First-principles data

Compound, Symmetry, Case, Theory, Result, lab value
Li4C4Sb, P21/m, -, DFT (PBEsol), shear modulus 48 GPa; elastic modulus 121 GPa, -
4H-ZnS, P63mc, temperature: 300, HSE06 hybrid DFT, "κ_L along c at 300 K (HSE06, phonon BTE) 29.82 W/m-K", "ZnS (cubic, F-43m): thermal conductivity 27 W/(m K) (single crystal, undoped)"
Mg2As2Te2Se3, P-3m1, "temperature: 600, carriers: electrons, doping: 19", "AMSET, without screening, in r2SCAN with spin-orbit coupling", electron mobility at 600 K (AMSET) 35 cm² V⁻¹ s⁻¹; AMSET thermopower at n = 10¹⁹ cm⁻³ and T = 600 K -345 μV K⁻¹; n-type PF_max at 600 K calculated with AMSET 20.8 μW/(cm K²), -
Cu2MgPtO4, P2/m, -, r2SCAN+U, theoretical density 7.27 g/cm3; energy relative to competing phases 36 meV atom⁻¹, -
Pb4Bi2Te, R-3m, -, r2SCAN meta-GGA, volume 35 Å³ per atom, -
Hg2SiTe4, I-4, temperature: 300, r2SCAN+rVV10, lattice thermal conductivity κ_L in the c direction at 300 K from the phonon BTE with the r2SCAN functional 0.87 W/m-K, -
Sc4SbSeBr4, P3m1, (0001) slab, r2SCAN meta-GGA, specific surface energy 0.0 J m-2, -
HfTaIr6B8, P-6, -, "r2SCAN, with independent particles", imaginary refractive index k of the film at 193 nm 2.04; index of refraction of the film at 193 nm 2.22; thickness giving an optical density (OD) of 3 at a wavelength of 193 nm 51 nm, -
MgPtTeO6, P321, -, HSE06 hybrid DFT, theoretical band gap 2.6 eV, -
Cr3O8, Cmmm, -, r2SCAN meta-GGA, volume 11 Å³ per atom, -
CdGa2SnP4, P-42m, -, HSE06 hybrid DFT, "theoretical smallest direct band-gap energy E_g,dir 1.23 eV", -
Ga2Se3, I-42d, -, HSE06 hybrid DFT, net magnetization 0.0 Bohr magnetons per atom, -